[DFT (r2SCAN)] Nb2Ru3Ga (P4/mmm): partial DOS of Nb 4d states at EF per eV and Nb atom = 1.11, partial DOS of Ru 4d states at EF per eV and Ru atom = 0.65, partial DOS of Ga 4s states at EF per eV and Ga atom = 0.055, partial DOS of Ga 4p states at EF per eV and Ga atom = 0.049
[DFT (r2SCAN)] AgNi3Ti8 (P4/mmm, no. 123): partial DOS of Ti 3d states at EF per eV and Ti atom = 0.59, partial DOS of Ni 3d states at EF per eV and Ni atom = 0.41, partial DOS of Ag 4d states at EF per eV and Ag atom = 0.045
[DFT (r2SCAN)] YLa4C10 (Fmmm, no. 69): partial DOS of La 5d states at EF per eV and La atom = 0.52, partial DOS of La 4f states at EF per eV and La atom = 0.12, partial DOS of Y 4d states at EF per eV and Y atom = 0.55, partial DOS of C 2p states at EF per eV and C atom = 0.17
[DFT (r2SCAN)] HfZrGe (P-62m): partial DOS of Hf 5d states at EF per eV and Hf atom = 0.52, partial DOS of Zr 4d states at EF per eV and Zr atom = 0.59, partial DOS of Ge 4s states at EF per eV and Ge atom = 0.010, partial DOS of Ge 4p states at EF per eV and Ge atom = 0.091
[DFT (r2SCAN)] CuNiSeS (R3m): partial DOS of Cu 3d states at EF per eV and Cu atom = 0.42, partial DOS of Ni 3d states at EF per eV and Ni atom = 1.01, partial DOS of Se 4p states at EF per eV and Se atom = 0.59, partial DOS of S 3p states at EF per eV and S atom = 0.61
[DFT (r2SCAN)] ZnRu6V5 (Immm, no. 71): partial DOS of V 3d states at EF per eV and V atom = 1.15, partial DOS of Ru 4d states at EF per eV and Ru atom = 0.39, partial DOS of Zn 3d states at EF per eV and Zn atom = 0.010
[DFT (r2SCAN)] MgLaB12 (P4/mmm, no. 123): partial DOS of La 5d states at EF per eV and La atom = 0.39, partial DOS of La 4f states at EF per eV and La atom = 0.10, partial DOS of B 2p states at EF per eV and B atom = 0.045
[DFT (r2SCAN)] PtPS (P213): partial DOS of Pt 5d states at EF per eV and Pt atom = 0.39, partial DOS of P 3p states at EF per eV and P atom = 0.17, partial DOS of S 3p states at EF per eV and S atom = 0.20
[r2SCAN+rVV10] Y6Sb2As3Te (C2/m, no. 12): partial DOS of Y 4d states at EF per eV and Y atom = 0.29, partial DOS of Sb 5s states at EF per eV and Sb atom = 0.001, partial DOS of Sb 5p states at EF per eV and Sb atom = 0.069, partial DOS of As 4s states at EF per eV and As atom = 0.001, partial DOS of As 4p states at EF per eV and As atom = 0.046, partial DOS of Te 5s states at EF per eV and Te atom = 0.001
[DFT (r2SCAN)] TaEu3O6 (R-3, no. 148): partial DOS of Eu 5d states at EF per eV and Eu atom = 0.039, partial DOS of Eu 4f states at EF per eV and Eu atom = 3.64, partial DOS of Ta 5d states at EF per eV and Ta atom = 0.035, partial DOS of O 2p states at EF per eV and O atom = 0.059
[DFT (r2SCAN)] Ru2Ba3O9 (R-3c, no. 167): partial DOS of Ba 5d states at EF per eV and Ba atom = 0.073, partial DOS of Ru 4d states at EF per eV and Ru atom = 1.32, partial DOS of O 2p states at EF per eV and O atom = 0.40
[DFT (r2SCAN)] CuLaCaSi3 (Fmmm, no. 69): partial DOS of Ca 3d states at EF per eV and Ca atom = 0.34, partial DOS of La 5d states at EF per eV and La atom = 1.13, partial DOS of La 4f states at EF per eV and La atom = 0.056, partial DOS of Cu 3d states at EF per eV and Cu atom = 0.11, partial DOS of Si 3p states at EF per eV and Si atom = 0.22
[DFT (r2SCAN)] Co2LaPN (Cmcm, no. 63): partial DOS of La 5d states at EF per eV and La atom = 0.15, partial DOS of La 4f states at EF per eV and La atom = 0.096, partial DOS of Co 3d states at EF per eV and Co atom = 1.03, partial DOS of P 3p states at EF per eV and P atom = 0.20, partial DOS of N 2p states at EF per eV and N atom = 0.31
[DFT (r2SCAN)] AgIrBa5 (C2/c, no. 15): partial DOS of Ba 5d states at EF per eV and Ba atom = 0.60, partial DOS of Ir 5d states at EF per eV and Ir atom = 0.077, partial DOS of Ag 4d states at EF per eV and Ag atom = 0.012
[DFT (r2SCAN)] HfCoIn5 (P4/mmm): partial DOS of Hf 5d states at EF per eV and Hf atom = 0.72, partial DOS of Co 3d states at EF per eV and Co atom = 0.79, partial DOS of In 5s states at EF per eV and In atom = 0.055, partial DOS of In 5p states at EF per eV and In atom = 0.17
[DFT (r2SCAN)] Sn2Ag3Mg (Cmcm, no. 63): partial DOS of Ag 4d states at EF per eV and Ag atom = 0.041, partial DOS of Sn 5s states at EF per eV and Sn atom = 0.075, partial DOS of Sn 5p states at EF per eV and Sn atom = 0.46
[DFT (r2SCAN)] Pd12Ti6Mg (R-3, no. 148): partial DOS of Ti 3d states at EF per eV and Ti atom = 1.36, partial DOS of Pd 4d states at EF per eV and Pd atom = 0.23
[DFT (r2SCAN)] RhTcNaP2 (I-4m2, no. 119): partial DOS of Tc 4d states at EF per eV and Tc atom = 1.20, partial DOS of Rh 4d states at EF per eV and Rh atom = 0.43, partial DOS of P 3p states at EF per eV and P atom = 0.25
[DFT (r2SCAN)] InScCa (Pnma, no. 62): partial DOS of Ca 3d states at EF per eV and Ca atom = 0.012, partial DOS of Sc 3d states at EF per eV and Sc atom = 0.036, partial DOS of In 5s states at EF per eV and In atom = 0.00, partial DOS of In 5p states at EF per eV and In atom = 0.020
[DFT (r2SCAN)] Ni10YSr (Pmmm, no. 47): partial DOS of Sr 4d states at EF per eV and Sr atom = 0.20, partial DOS of Y 4d states at EF per eV and Y atom = 0.24, partial DOS of Ni 3d states at EF per eV and Ni atom = 0.75
[r2SCAN+rVV10] La4SbPSe2 (P2/m): partial DOS of La 5d states at EF per eV and La atom = 0.61, partial DOS of La 4f states at EF per eV and La atom = 0.11, partial DOS of Sb 5s states at EF per eV and Sb atom = 0.001, partial DOS of Sb 5p states at EF per eV and Sb atom = 0.096, partial DOS of P 3p states at EF per eV and P atom = 0.060, partial DOS of Se 4p states at EF per eV and Se atom = 0.058
[r2SCAN+U] Cr2Ag5Cl12 (C2/m, no. 12): partial DOS of Ag 4d states at EF per eV and Ag atom = 0.13, partial DOS of Cr 3d states at EF per eV and Cr atom = 0.013, partial DOS of Cl 3p states at EF per eV and Cl atom = 0.069
[DFT (r2SCAN)] In2Co (P4/mmm, no. 123): partial DOS of Co 3d states at EF per eV and Co atom = 1.67, partial DOS of In 5s states at EF per eV and In atom = 0.029, partial DOS of In 5p states at EF per eV and In atom = 0.34
[r2SCAN+rVV10] SnY4Sb2Se (P2/m, no. 10): partial DOS of Y 4d states at EF per eV and Y atom = 0.17, partial DOS of Sn 5s states at EF per eV and Sn atom = 0.001, partial DOS of Sn 5p states at EF per eV and Sn atom = 0.24, partial DOS of Sb 5s states at EF per eV and Sb atom = 0.001, partial DOS of Sb 5p states at EF per eV and Sb atom = 0.090, partial DOS of Se 4p states at EF per eV and Se atom = 0.025